compound	symmetry	case	method	remark	result
Ta3VO10	Amm2	+1.6% biaxial strain in the (001) plane, other dimensions held	r²SCAN	-	average nearest-neighbor distance 1.819 Å; shortest center-to-vertex distance in the Ta coordination polyhedron 1.851 Å; maximum distance from Ta to its first-shell neighbors 2.034 Å
InGaZnO4	R3m, no. 160	ε = +2% along [11-20], all other strain components zero	PBEsol	-	average nearest-neighbor distance 1.994 Å; shortest center-to-vertex distance in the Ga coordination polyhedron 1.929 Å; maximum distance from Ga to its first-shell neighbors 1.977 Å
Au3Cu5Sn8	Pm, no. 6	ε = +3% along [001], all other strain components zero	PBEsol	-	average nearest-neighbor distance 2.655 Å; shortest center-to-vertex distance in the Au coordination polyhedron 2.643 Å; maximum distance from Au to its first-shell neighbors 2.919 Å
NaBr	Cmcm	-	r²SCAN	doubtful	average nearest-neighbor distance 2.916 Å; Na-site bond length averaged over the 7 nearest neighbours 3.240 Å
WNbS4	P-6m2	on the lattice of WVS4	PBE+D3(BJ)	-	average nearest-neighbor distance 2.417 Å; Nb-site bond length averaged over the 6 nearest neighbours 2.431 Å
ZnSe	P6_3mc, no. 186	in the ZnS lattice	r²SCAN	-	average nearest-neighbor distance 2.331 Å; Se-site bond length averaged over the 4 nearest neighbours 2.334 Å
HfZr5N6	C2/m, no. 12	ε = +1.5% along [001], all other strain components zero	PBE	-	average nearest-neighbor distance 2.283 Å; shortest center-to-vertex distance in the N coordination polyhedron 2.268 Å; maximum distance from N to its first-shell neighbors 2.339 Å
CsSb2Se6	Fd-3m, no. 227	in the CsW2Se6 lattice	PBE	-	average nearest-neighbor distance 2.781 Å; Sb-site bond length averaged over the 6 nearest neighbours 2.663 Å
Cu2Sc2S3Se	C2, no. 5	ε = -3% along [100], all other strain components zero	PBEsol	-	average nearest-neighbor distance 2.311 Å; shortest center-to-vertex distance in the Cu coordination polyhedron 2.247 Å; maximum distance from Cu to its first-shell neighbors 2.410 Å
R-phase BiFeO3	-	(0001) biaxial strain, ε_∥ = +3%, ε_⊥ = 0	PBEsol	-	average nearest-neighbor distance 2.023 Å; shortest center-to-vertex distance in the Bi coordination polyhedron 2.281 Å; maximum distance from Bi to its first-shell neighbors 2.540 Å
WMo7N8	P3m1, no. 156	(0001) biaxial strain, ε_∥ = -4.5%, ε_⊥ = 0	PBE	-	average nearest-neighbor distance 2.122 Å; shortest center-to-vertex distance in the N coordination polyhedron 2.120 Å; maximum distance from N to its first-shell neighbors 2.127 Å
Fe4Co3Pd	Im-3m, no. 229	sheared by +1.2% between the [001] and [110] axes	LDA	-	average nearest-neighbor distance 2.432 Å; shortest center-to-vertex distance in the Pd coordination polyhedron 2.432 Å; maximum distance from Pd to its first-shell neighbors 2.460 Å